Calculated properties

| crystal | space group | case | method | remark | adsorption height of H relative to the highest film atom [Å] | minimum distance between adsorbed H and its nearest Si neighbor [Å] | minimum distance between adsorbed H and its nearest Co neighbor [Å] |
|---|---|---|---|---|---|---|---|
| CoSi | P213 | free-standing 1.1 nm thick (100) film, 20 atomic layers, both faces Co/Si-terminated and cut 0.87 Å above the next Co/Si layer, with 5.2 H atoms/nm² adsorbed in an ordered layer on the top face | r2SCAN meta-GGA | magnetic here, unlike the bulk, perhaps spuriously | 1.12 | 1.66 | 1.67 |